Relaxed structures from a DFT study of interstitial H near the interface of HfSiO4 on Si(001)

They can include metastable forms and reference structures, such as a clean host or a free molecule. Learned potentials proposed many of the starting structures, and made any amorphous part.

A periodic cell (H4Hf19O88Si123), relaxed in r2SCAN:
234
Lattice="10.8885 0 0 0 10.8885 0 -1.2979 0.0441 32.6726" pbc="T T T"
O 1.251 3.957 0.045
O 9.288 1.457 0.116
O 3.635 6.839 0.055
Si 0.281 5.23 0.449
Si 4.862 5.787 0.409
Si 5.656 10.257 0.401
Si 8.136 2.517 0.617
Si 7.476 8.675 0.593
Si 10.387 0.374 0.681
Si 2.325 2.899 0.723
Si 2.58 7.937 0.699
Si 6.521 1.247 1.744
Si 9.366 4.194 1.721
Si 6.499 6.892 1.761
Si 3.879 9.547 1.823
Si 3.892 4.166 1.882
Si 9.23 9.592 1.865
Si 1.088 1.436 2.03
Si 1.146 6.74 2.045
Si 5.248 2.709 3.131
Si 7.939 5.519 3.071
Si 2.522 0.024 3.211
Si 10.611 8.201 3.205
Si 7.903 0.049 3.265
Si 10.632 2.871 3.279
Si 5.175 8.175 3.252
Si 2.559 5.45 3.367
Si 6.621 4.113 4.482
Si 3.867 1.411 4.559
Si 9.28 1.448 4.589
Si 9.247 6.846 4.551
Si 1.139 9.552 4.556
Si 6.553 9.553 4.604
Si 1.136 4.128 4.673
Si 3.881 6.852 4.678
Si -0.21 0.065 5.909
Si 5.21 0.054 5.945
Si 7.943 2.802 5.942
Si 5.281 5.459 5.93
Si 10.639 5.525 5.948
Si 2.511 2.741 5.967
Si 2.489 8.227 5.973
Si 7.925 8.2 5.953
Si 1.15 1.39 7.327
Si 6.587 1.423 7.289
Si 3.889 4.125 7.291
Si 9.309 4.149 7.324
Si 6.598 6.828 7.337
Si 1.119 6.87 7.313
Si 3.859 9.59 7.332
Si 9.318 9.583 7.272
Si 7.96 0.055 8.633
Si 2.514 5.502 8.633
Si 2.51 0.051 8.71
Si -0.199 2.786 8.673
Si 5.246 2.78 8.659
Si 7.967 5.495 8.715
Si -0.218 8.244 8.665
Si 5.228 8.211 8.683
Si 3.905 1.433 10.03
Si 9.314 1.409 10.006
Si 1.185 4.157 10.031
Si 3.843 6.853 10.035
Si 9.333 6.889 10.047
Si 6.622 9.583 10.026
Si 6.588 4.123 10.056
Si 1.144 9.567 10.06
Si -0.22 0.063 11.38
Si 5.268 0.068 11.382
Si 7.963 2.745 11.392
Si 2.578 2.814 11.387
Si -0.162 5.549 11.387
Si 5.211 5.501 11.39
Si 2.501 8.205 11.436
Si 7.978 8.238 11.422
Si 1.198 1.427 12.661
Si 9.347 4.157 12.663
Si 6.567 6.867 12.734
Si 3.909 9.596 12.73
Si 6.626 1.378 12.802
Si 3.913 4.154 12.828
Si 9.343 9.608 12.8
Si 1.159 6.865 12.864
Si 2.537 0.084 14.045
Si -0.121 2.824 13.958
Si 7.941 5.464 14.012
Si 5.25 8.263 14.129
Si 5.31 2.773 14.166
Si 2.544 5.497 14.227
Si -0.206 8.282 14.219
Si 7.967 10.904 14.211
Si 9.425 1.508 15.303
Si 3.957 1.333 15.444
Si 9.147 6.913 15.402
Si 1.116 4.114 15.486
Si 6.695 4.129 15.528
Si 3.928 6.904 15.547
Si 1.256 9.678 15.535
Si 6.659 9.465 15.647
Si -0.444 5.427 16.544
O 3.221 2.168 16.641
Si -0.055 0.339 16.733
Si 8.457 3.073 16.746
Si 5.693 5.889 16.697
Si 5.072 10.707 16.819
Si 7.389 7.548 16.88
Si 2.847 8.534 16.893
O 9.43 4.319 17.231
Si 1.904 2.822 17.378
O 4.008 9.604 17.546
O 0.784 1.498 17.634
O 0.326 6.354 17.643
H 9.993 10.416 17.65
O 5.542 0.721 18.096
O 8.299 2.172 18.072
H 5.322 5.518 18.089
O 2.265 8.171 18.395
O 7.61 7.582 18.517
Hf 0.578 7.234 19.34
O 2.703 0.461 19.561
Si 5.755 1.021 19.649
O 9.82 8.61 19.802
O -0.378 0.447 19.907
Hf 1.434 1.927 19.94
Hf 8.916 1.913 19.931
Hf 3.152 9.51 19.947
O 9.794 5.97 20.021
O 7.284 0.815 20.096
O 5.175 2.454 20.108
O -0.176 3.285 20.169
O 4.261 5.047 20.295
O 1.827 6.166 20.347
O 8.302 3.757 20.444
Hf 8.195 7.351 20.383
O 1.19 9.128 20.363
O 5.182 10.573 20.533
Si -0.273 9.836 20.558
Si 9.715 4.476 20.727
O 3.964 7.748 20.776
O 2.731 3.035 20.924
Si 4.243 3.533 20.91
Si 3.332 6.227 20.947
O 7.433 9.067 21.334
O 6.995 6.239 21.615
Si 6.295 10.196 21.743
O 1.269 1.015 22.003
O 9.234 1.616 22.072
O 3.044 9.809 22.098
O -0.663 9.881 22.118
O 9.915 4.787 22.312
O 4.879 3.772 22.433
O 9.191 7.397 22.399
O 6.816 0.579 22.585
O 3.298 6.169 22.552
Si 2.563 0.327 22.778
O 5.551 9.211 22.807
O 3.767 1.339 22.961
Si 7.943 1.652 23.096
Hf 6.456 4.991 23.241
Hf 3.85 8 23.176
O 7.325 3.116 23.309
Si 9.553 6.056 23.257
Hf 7.222 7.924 23.26
Hf -0.261 0.386 23.357
O 5.571 6.863 23.777
O 8.109 5.915 24.044
O 1.875 7.955 23.96
Hf 4.492 2.696 24.19
O 1.771 10.91 24.176
O 8.789 0.955 24.334
O -0.127 6.161 24.295
O 7.721 9.092 24.696
O 5.721 1.38 24.938
Si 1.216 6.793 24.906
O -0.325 9.992 24.973
O 5.569 4.372 25.124
O 3.838 9.012 25.095
O 2.339 5.664 25.227
O 2.93 3.11 25.326
Hf 1.686 9.405 25.74
Hf 8.778 10.286 25.804
Si 2.456 4.384 26.208
O 0.905 7.663 26.232
Si 5.86 1.088 26.503
Si 4.466 9.199 26.584
O 4.967 10.701 26.847
O 7.367 0.645 26.927
O 9.767 1.141 26.939
O 1.006 4.261 26.945
O 5.618 8.144 27.022
Hf 5.661 4.396 27.175
O 1.127 10.572 27.246
O 5.536 2.464 27.259
O 3.541 4.602 27.425
O 8.932 9.152 27.41
O 3.129 9.094 27.485
O 7.582 4.679 27.701
Si 0.145 0.75 27.815
O 1.092 1.987 28.361
O 5.152 6.122 28.605
Si 5.758 7.632 28.582
Hf 8.345 1.074 28.677
Hf 0.555 4.064 28.789
O 9.522 3.185 28.87
Si 8.428 8.869 28.91
O 3.531 0.821 28.98
Si 8.606 4.583 28.954
O -0.961 5.592 29.037
O 7.34 7.655 28.976
O -0.647 0.307 29.194
Si 2.303 1.666 29.51
O 5.216 3.787 29.527
O 4.866 8.548 29.547
O 7.789 10.243 29.472
O 1.585 5.685 29.64
Hf 3.317 9.767 29.632
Hf 3.65 5.028 29.676
O 7.126 2.062 29.781
O -1.125 8.495 29.819
O 2.39 3.275 29.851
O 1.59 8.742 29.891
O 7.685 4.552 30.297
Si 6.516 3.4 30.418
Hf 0.156 7.003 30.375
O 1.592 0.617 30.538
Hf 0.179 10.08 30.714
O 3.865 10.264 31.523
O 3.98 5.385 31.557
O -0.957 6.096 31.71
H 6.615 8.317 31.9
O 6.115 3.205 31.963
O 0.411 8.414 32.038
O -1.006 10.802 32.044
H 1.72 2.233 32.298

A periodic cell (H9Hf38O176Si246, charge +1), relaxed in HSE06:
469
Lattice="10.8885 10.8885 0 -10.8885 10.8885 0 -1.2979 0.0441 32.6726" pbc="T T T"
O 1.202 3.944 0.093
O 3.605 6.826 0.086
O 1.204 14.829 0.097
O 3.604 17.716 0.096
O -1.633 12.325 0.158
O 9.256 12.33 0.16
Si 4.83 5.776 0.44
Si 4.829 16.666 0.448
Si 0.249 5.228 0.477
Si -5.253 10.255 0.476
Si 5.63 10.253 0.454
Si 0.249 16.111 0.483
Si -3.452 8.669 0.649
Si 7.434 8.669 0.638
Si -2.778 13.394 0.632
Si 8.112 13.399 0.641
Si 2.555 7.93 0.725
Si -0.534 11.243 0.707
Si 10.353 11.25 0.72
Si 2.555 18.815 0.743
Si 2.281 2.891 0.76
Si 2.286 13.78 0.763
Si -1.557 4.19 1.742
Si -1.561 15.074 1.739
Si -4.431 6.882 1.799
Si 6.457 6.882 1.792
Si -4.39 12.138 1.778
Si 6.495 12.134 1.768
Si 3.853 4.157 1.906
Si -7.038 9.532 1.869
Si 3.851 9.531 1.857
Si -1.694 9.585 1.902
Si 9.19 9.584 1.898
Si 3.853 15.046 1.912
Si 1.049 1.426 2.064
Si 1.115 6.735 2.067
Si 1.05 12.308 2.055
Si 1.112 17.617 2.076
Si -2.99 5.504 3.097
Si -2.991 16.393 3.095
Si -0.315 8.189 3.23
Si -8.407 10.896 3.241
Si 2.484 10.894 3.236
Si -5.682 13.587 3.158
Si 5.209 13.584 3.154
Si -0.319 19.077 3.229
Si -0.299 2.864 3.301
Si -5.751 8.159 3.29
Si 5.138 8.16 3.283
Si -3.02 10.932 3.295
Si 7.864 10.93 3.29
Si -0.3 13.746 3.295
Si 2.522 5.44 3.389
Si 2.521 16.326 3.396
Si -4.31 14.988 4.499
Si 6.579 14.986 4.496
Si -1.682 6.833 4.566
Si -4.375 9.544 4.624
Si 1.098 9.538 4.574
Si 6.513 9.543 4.62
Si -7.065 12.287 4.579
Si -1.649 12.329 4.611
Si 3.826 12.285 4.574
Si 9.237 12.329 4.606
Si -1.684 17.721 4.566
Si 1.094 20.426 4.574
Si 1.097 4.118 4.688
Si 3.838 6.838 4.7
Si 1.094 15.002 4.687
Si 3.837 17.726 4.705
Si -0.257 0.049 5.918
Si -5.65 5.439 5.942
Si -0.253 10.937 5.922
Si -5.65 16.331 5.944
Si 2.464 2.726 5.982
Si -2.994 2.788 5.956
Si -0.294 5.509 5.959
Si -3.005 8.183 5.966
Si 2.443 8.213 5.988
Si 7.883 8.185 5.966
Si -5.725 10.928 5.962
Si 5.166 10.928 5.958
Si 2.468 13.613 5.977
Si -2.993 13.678 5.96
Si -0.295 16.398 5.959
Si 2.44 19.102 5.989
Si -1.628 4.133 7.327
Si -4.337 6.811 7.34
Si 1.072 6.854 7.316
Si -7.082 9.577 7.339
Si -1.616 9.566 7.276
Si 3.812 9.577 7.337
Si 9.272 9.57 7.277
Si -9.794 12.26 7.331
Si -4.352 12.297 7.298
Si 1.105 12.263 7.33
Si 6.539 12.296 7.294
Si -7.045 14.997 7.296
Si -1.627 15.025 7.33
Si 3.842 14.998 7.295
Si -4.335 17.705 7.342
Si 1.071 17.744 7.319
Si 2.465 5.485 8.631
Si -2.98 10.922 8.632
Si 7.909 10.926 8.635
Si 2.468 16.378 8.632
Si -0.263 2.76 8.676
Si -2.974 5.473 8.713
Si -5.713 8.192 8.678
Si -0.271 8.22 8.664
Si 5.179 8.199 8.683
Si -8.435 10.925 8.713
Si 2.461 10.923 8.711
Si 5.193 13.65 8.659
Si -5.693 13.654 8.665
Si -0.247 13.657 8.671
Si -2.97 16.371 8.717
Si -0.268 19.117 8.667
Si -1.646 1.394 10.017
Si -4.358 4.105 10.048
Si 1.129 4.131 10.007
Si -7.094 6.84 10.033
Si 3.797 6.835 10.025
Si -1.613 6.864 10.036
Si 1.094 9.542 10.043
Si -4.322 9.559 10.014
Si 6.569 9.572 10.021
Si -7.041 12.305 10.024
Si -1.626 12.277 9.992
Si 3.852 12.305 10.024
Si 1.135 15.033 10.016
Si -1.608 17.767 10.04
Si -9.799 9.552 10.056
Si -4.349 14.999 10.052
Si -3.023 2.716 11.405
Si -5.725 5.484 11.385
Si -0.231 5.5 11.358
Si -8.433 8.2 11.428
Si -2.979 8.202 11.409
Si 2.448 8.182 11.416
Si -11.173 10.929 11.374
Si -5.673 10.939 11.362
Si -0.281 10.914 11.354
Si 5.212 10.942 11.376
Si -2.972 13.615 11.376
Si -8.368 13.694 11.37
Si 2.523 13.69 11.369
Si -5.719 16.384 11.387
Si -0.211 16.427 11.368
Si -2.969 19.113 11.413
Si -1.633 4.136 12.641
Si -9.749 12.302 12.629
Si 1.137 12.286 12.607
Si -1.595 15.039 12.632
Si -4.377 6.84 12.741
Si -7.021 9.587 12.718
Si 3.856 9.571 12.7
Si -4.367 17.75 12.734
Si 1.099 6.814 12.803
Si -1.614 9.568 12.766
Si -4.311 12.244 12.771
Si 6.513 12.261 12.841
Si -7.018 15.022 12.803
Si 3.857 15.029 12.808
Si 1.101 17.754 12.837
Si -1.627 20.488 12.794
Si -0.242 2.763 13.908
Si -0.184 13.678 13.895
Si -3.026 5.413 14.029
Si 2.467 10.943 13.983
Si -8.385 10.994 14.012
Si -2.976 16.35 13.997
Si -5.691 8.249 14.127
Si -0.294 8.185 14.143
Si 5.193 8.259 14.121
Si -5.602 13.659 14.139
Si 2.507 5.492 14.182
Si -2.986 10.868 14.175
Si 7.869 10.88 14.216
Si 5.167 13.647 14.228
Si 2.507 16.394 14.181
Si -0.267 19.167 14.187
Si -1.533 12.363 15.239
Si -1.566 1.474 15.307
Si 0.991 4.126 15.345
Si -1.808 6.861 15.403
Si 1.173 9.577 15.374
Si -6.938 12.222 15.414
Si 1.099 14.959 15.388
Si -1.761 17.781 15.394
Si -7.02 6.901 15.539
Si 3.885 6.886 15.525
Si -9.688 9.695 15.454
Si 3.686 12.278 15.49
Si -4.216 15.008 15.503
Si -4.278 4.089 15.56
Si -4.272 9.444 15.639
Si 6.536 9.497 15.675
Si -0.446 16.264 16.521
Si -0.543 5.349 16.553
Si -0.105 11.11 16.56
O -7.675 13.086 16.621
Si -5.258 5.888 16.697
Si -10.988 11.215 16.688
Si -2.458 13.926 16.712
Si -5.229 16.768 16.666
Si -2.536 2.987 16.802
Si 2.743 8.524 16.804
Si -8.112 8.582 16.821
Si -5.841 10.708 16.809
Si 4.898 10.784 16.817
Si -3.542 7.53 16.886
Si 2.032 13.351 16.859
Si -3.538 18.438 16.867
Si 1.769 2.751 17.058
O -1.528 4.224 17.228
O -1.466 15.157 17.177
O 0.913 12.187 17.335
O 0.77 1.513 17.549
O -6.948 9.63 17.485
O 3.844 9.638 17.523
H -0.89 10.368 17.577
O 0.341 17.159 17.618
O 0.293 6.179 17.669
H -0.86 21.318 17.685
O -2.59 13.04 18.047
H -5.605 16.375 18.047
O -2.68 2.079 18.122
H -5.635 5.521 18.084
O -5.372 11.587 18.104
O 5.36 11.686 18.111
O 2.076 8.178 18.259
O -8.802 8.313 18.285
O 2.396 13.869 18.349
H 1.976 3.395 18.406
O -3.259 7.551 18.507
O -3.249 18.412 18.483
Hf 0.561 7.167 19.297
Hf 0.612 18.089 19.289
O -8.218 11.384 19.507
O 3.154 11.527 19.617
Si 4.791 11.869 19.606
Si -5.122 11.896 19.652
O -1.011 8.566 19.787
O -0.341 11.339 19.811
O -1.016 19.439 19.784
Hf 3.199 9.388 19.864
Hf -7.757 9.509 19.887
O -11.256 11.274 19.947
Hf -1.939 12.768 19.892
Hf -2.103 1.73 19.99
O -1.131 5.882 20.014
Hf 1.577 12.989 19.964
O -1.016 16.814 20.012
O 4.116 7.688 20.078
O -6.758 7.77 20.143
O -3.585 11.698 20.073
Hf -9.509 12.713 20.132
O -5.707 13.318 20.132
O -0.088 14.156 20.145
O -0.196 3.205 20.153
O 5.091 13.32 20.225
O -6.599 15.878 20.215
O 1.974 17.084 20.2
O 1.912 6.222 20.294
O 1.254 9.214 20.28
O 7.446 11.285 20.323
O 4.379 15.944 20.258
Hf -2.683 7.305 20.383
O -9.665 9.09 20.429
O -2.495 14.623 20.413
Hf -2.656 18.171 20.35
O -2.622 3.631 20.497
Si -0.233 9.848 20.483
O 5.172 10.503 20.466
O -5.684 10.575 20.544
Si -0.26 20.652 20.588
Si -1.215 4.372 20.718
Si 3.483 6.317 20.715
Si -1.095 15.337 20.724
Si 3.511 17.264 20.693
O -8.157 13.914 20.89
Si -6.636 14.411 20.916
Si 4.264 14.512 20.994
O 2.723 14.068 21.08
O -3.421 9.041 21.318
O 7.573 8.97 21.27
Si 6.586 10.335 21.449
O -3.869 17.103 21.633
O -3.867 6.24 21.67
Si -4.55 10.174 21.72
O 1.369 11.829 21.868
O 3.135 9.732 22.032
O -0.622 9.891 22.041
O -9.568 11.827 22.014
O -1.62 12.498 22.031
O -7.766 9.74 22.112
O -0.645 20.729 22.146
O -1.593 1.605 22.152
O -0.969 4.736 22.292
O 3.59 6.53 22.292
O -0.872 15.628 22.303
O 3.497 17.387 22.294
O -1.648 7.37 22.362
O -6.039 14.692 22.442
O -1.635 18.215 22.368
O 4.901 14.733 22.502
O 5.702 9.209 22.595
O -4.018 11.429 22.575
Si 2.636 11.154 22.696
O 6.877 11.411 22.679
O -5.285 9.177 22.793
Si -8.266 11.136 22.808
O 3.8 12.208 22.923
O -7.117 12.206 22.978
Si -2.907 12.53 23.065
Si -1.263 6.034 23.216
Si 7.983 12.502 23.156
Si -1.271 16.895 23.245
Hf -3.581 18.862 23.189
Hf -4.365 4.968 23.342
Hf -3.59 7.9 23.264
Hf 4.089 8.155 23.31
Hf -0.208 11.259 23.299
O -3.582 13.969 23.276
Hf -4.391 15.901 23.268
O -3.564 3.065 23.396
Hf -6.926 8.059 23.371
Hf -11.137 11.22 23.404
O -5.232 6.869 23.895
O 5.696 6.928 23.867
O 2.053 7.96 24.017
O -2.7 16.717 24.026
O -2.681 5.911 24.054
O 1.81 10.866 24.074
O 1.963 18.823 24.054
O 0.003 6.177 24.174
O -9.095 10.847 24.179
Hf 4.524 13.535 24.207
Hf -6.364 13.578 24.198
O -2.033 11.848 24.291
O -0.064 17.041 24.283
O 8.848 11.825 24.395
O -3.086 9.104 24.664
O 7.806 9.073 24.683
Si 1.303 6.8 24.881
O -0.277 10.016 24.931
Si 1.257 17.653 24.946
O -5.193 12.224 24.967
O 5.636 12.18 25.035
O -0.296 20.857 25.028
O -5.301 15.253 25.127
O -5.286 4.335 25.165
O 2.388 5.642 25.219
O -7.021 9.095 25.208
O 3.943 9.168 25.161
O 2.388 16.516 25.216
O -7.924 13.992 25.331
O 2.972 13.978 25.336
Hf 1.719 9.413 25.721
Hf -9.204 9.382 25.807
Hf -2.06 10.301 25.793
Hf 8.787 10.257 25.849
Si 2.488 4.372 26.217
O 0.916 7.671 26.185
Si 2.495 15.248 26.22
O 0.935 18.505 26.278
Si -5.002 11.982 26.531
Si 5.865 11.961 26.597
Si 4.483 9.243 26.694
Si -6.416 9.253 26.708
O -3.485 11.533 26.906
O -1.099 12.04 26.941
O 1.044 15.14 26.947
O -1.115 1.129 26.988
O 1.042 4.252 26.953
O -5.9 10.743 26.975
O 7.389 11.518 26.95
O -5.274 8.178 27.092
O 5.614 8.153 27.081
O 4.998 10.712 27.075
Hf -5.204 4.398 27.23
O 1.165 10.639 27.175
Hf -5.206 15.302 27.194
O -9.76 10.577 27.28
O -5.285 13.373 27.263
O 5.602 13.36 27.319
O -1.941 9.155 27.398
O -7.321 15.484 27.434
O 3.567 15.479 27.442
O 3.107 9.086 27.508
O -1.957 20.015 27.455
O -7.765 9.113 27.569
O -3.289 4.701 27.74
O -3.293 15.596 27.725
Si 0.172 11.653 27.809
Si -10.738 11.636 27.863
O -9.795 12.874 28.404
O 1.091 12.888 28.398
O -5.742 6.138 28.644
Si -5.128 7.645 28.642
Si 5.754 7.631 28.636
O -5.738 17.011 28.639
Hf -2.517 11.968 28.669
Hf 8.357 11.962 28.71
Hf 0.567 4.071 28.796
Hf 0.563 14.968 28.791
O -1.353 3.191 28.89
Si -2.442 8.873 28.901
O -1.355 14.08 28.867
Si -2.267 4.583 28.988
O -3.541 7.672 28.999
Si -2.273 15.472 28.975
O -3.559 18.553 29.038
Si -2.461 19.754 28.957
O -0.946 5.587 29.067
O -7.366 11.711 29.062
O 3.497 11.719 29.063
O -0.951 16.476 29.069
O -11.53 11.192 29.236
O -0.621 11.173 29.171
O 7.801 10.246 29.504
O -3.07 10.25 29.458
O -5.657 14.679 29.538
O 4.848 8.54 29.59
O -6.019 8.554 29.611
Si -8.599 12.556 29.568
Si 2.271 12.568 29.576
O 5.234 14.699 29.553
Hf 3.656 5.019 29.71
O 1.59 5.689 29.654
Hf -7.571 9.774 29.722
Hf 3.317 9.775 29.693
Hf 3.648 15.921 29.718
O 1.588 16.583 29.654
O -1.114 8.489 29.818
O -3.742 12.947 29.773
O 7.139 12.958 29.806
O 1.584 8.775 29.926
O -8.505 14.168 29.88
O 2.375 14.179 29.885
O -1.125 19.38 29.864
O -9.303 8.755 29.956
O -3.187 4.546 30.329
O -3.191 15.422 30.315
Si -4.361 3.401 30.444
Hf 0.153 7 30.407
Si -4.36 14.271 30.424
Hf 0.154 17.89 30.422
O -9.315 11.514 30.594
O 1.544 11.542 30.605
Hf 0.157 10.087 30.742
Hf -10.724 10.08 30.769
O 3.958 5.373 31.592
O -7.041 10.268 31.6
O 3.838 10.263 31.577
O 3.953 16.268 31.598
O -0.956 6.092 31.74
O -0.959 16.975 31.746
H 6.568 8.316 31.944
H -4.324 8.321 31.951
O -4.776 14.066 31.961
O 6.11 14.089 31.981
O 0.401 8.415 32.058
O -11.92 10.791 32.092
O -1.051 10.783 32.065
O 0.392 19.299 32.083
H -9.22 13.12 32.328
H 1.682 13.126 32.333
